Computed values

ScAl (Pm-3m, No. 221), argon trapped by the aluminum vacancy by PBEsol on rescaled r2SCAN geometries (remark: not checked against measurements) → base-10 logarithm of the number of vacancies per host atom needed to bind half of the argon atoms at 100 °C -45.4, base-10 logarithm of the number of vacancies per host atom needed to bind half of the argon atoms at 400 °C -25.7, base-10 logarithm of the number of vacancies per host atom needed to bind half of the argon atoms at 800 °C -16.5